First-principles data

CHGNet 0.3.0 (machine-learned potential) gives TiV2MoO8 (P-1) a shear modulus (Hill average) of 57.22 GPa, a Young's modulus (Hill average) of 154.1 GPa, a highest zone-centre vibration of the computed cell of 676.8 cm⁻¹, a Poisson's ratio (Hill average) of 0.347, a longitudinal speed of sound in a polycrystal of 7.174 km/s and a transverse speed of sound in a polycrystal of 3.475 km/s. PET-OMat-S (machine-learned potential) predicts that InVO3 (R32) has a shear modulus (Hill average) of 58.22 GPa, a Young's modulus (Hill average) of 156.9 GPa, an elastic constant C11 of 273.4 GPa, an elastic constant C12 of 161.1 GPa, an elastic constant C13 of 120.2 GPa and an elastic constant C33 of 219.6 GPa. PET-OMat-S (machine-learned potential) gives MnFeCoNi (#25) a shear modulus (Hill average) of 103.9 GPa, a Young's modulus (Hill average) of 242.1 GPa, a Poisson's ratio (Hill average) of 0.165, a longitudinal speed of sound in a polycrystal of 5.410 km/s, a transverse speed of sound in a polycrystal of 3.428 km/s and an elastic Debye temperature of 509.1 K. When MnFeCoNi (Fm-3m) is measured, the shear modulus is 77 GPa (polycrystal) and the Poisson's ratio is 0.22 (polycrystal). PET-OMat-S (machine-learned potential) predicts that Ta2NbC3 (#164) has a shear modulus (Hill average) of 174.1 GPa, a Young's modulus (Hill average) of 438.5 GPa, an elastic constant C11 of 523.8 GPa, an elastic constant C12 of 176.1 GPa, an elastic constant C13 of 212.8 GPa and an elastic constant C33 of 487.4 GPa. PET-MAD-S 1.6 (machine-learned potential) predicts that Al3GaF12 (Im-3m) has a shear modulus (Hill average) of 74.32 GPa, a Young's modulus (Hill average) of 187.1 GPa, a highest zone-centre vibration of the computed cell of 720.4 cm⁻¹, an energy of mixing from AlF3 and GaF3 in the Pm-3m structure of 6.049 meV/atom, a Poisson's ratio (Hill average) of 0.259 and a longitudinal speed of sound in a polycrystal of 8.374 km/s. SevenNet-0 (machine-learned potential) predicts that Pb3Sn3S3Te2Se (#8) has a shear modulus (Hill average) of 10.27 GPa, a Young's modulus (Hill average) of 27.67 GPa, a highest zone-centre vibration of the computed cell of 167.4 cm⁻¹, an energy of mixing from PbSnSSe and PbSnSTe in the R3m structure of 2.248 meV/atom, a Poisson's ratio (Hill average) of 0.347 and a longitudinal speed of sound in a polycrystal of 2.565 km/s. PBE gives MgZn2Si3N6 (#157) a shear modulus (Hill average) of 89.49 GPa, a Young's modulus (Hill average) of 226.1 GPa, a highest zone-centre vibration of the computed cell of 1001 cm⁻¹ and an energy of mixing from ZnSiN2 and MgSiN2 in the P3m1 structure of -7.869 meV/atom. PET-OMat-S (machine-learned potential) predicts that Mg3Cd2ZnSe6 (#8) has a shear modulus (Hill average) of 16.82 GPa, a Young's modulus (Hill average) of 44.97 GPa and a Poisson's ratio (Hill average) of 0.337. PET-OMat-S (machine-learned potential) predicts that Ga3Al2BAsSb5 (Cm) has a shear modulus (Hill average) of 31.03 GPa, a Young's modulus (Hill average) of 77.71 GPa, a highest zone-centre vibration of the computed cell of 502.9 cm⁻¹ and an energy of mixing from Ga3Al3AsSb5 and Ga3B3AsSb5 in the P1 structure of 10.44 meV/atom. PET-OMAD-S (machine-learned potential) gives In4AlP2As3 (#5) a shear modulus (Hill average) of 28.58 GPa, a Young's modulus (Hill average) of 74.08 GPa, a Poisson's ratio (Hill average) of 0.296, a Vickers hardness (empirical estimate) of 4.315 GPa, a longitudinal speed of sound in a polycrystal of 4.460 km/s and a transverse speed of sound in a polycrystal of 2.400 km/s. PBEsol gives GeSn4SiN8 (#6) a shear modulus (Hill average) of 42.20 GPa, a Young's modulus (Hill average) of 113.9 GPa, a highest zone-centre vibration of the computed cell of 904.7 cm⁻¹, a Poisson's ratio (Hill average) of 0.350, a Vickers hardness (empirical estimate) of 6.372 GPa and a longitudinal speed of sound in a polycrystal of 5.748 km/s. PBE gives rock-salt CaTe (#225) a shear modulus (Hill average) of 23.79 GPa, a Young's modulus (Hill average) of 58.89 GPa, an elastic constant C11 of 83.31 GPa, an elastic constant C12 of 14.48 GPa, an elastic constant C44 of 18.51 GPa and a Poisson's ratio (Hill average) of 0.238.